c-boron nitride, H$_\text{i}$-O$_\text{N}$ pair, charge +1, spin 1/2, about C3v symmetry, nucleus: B with 4 N at 1.55 to 1.59 Å, 2.68 Å from the atom with the most spin, mean of 6 alike / r2SCAN on HSE06 geometries (remark: this charge is never the stable one; in a test radical the isotropic part was over 25% off the all-electron value) / isotropic ¹¹B hyperfine coupling constant: 2.95 MHz / ¹¹B anisotropic hyperfine constant b (A∥ = a + 2b): 1.08 MHz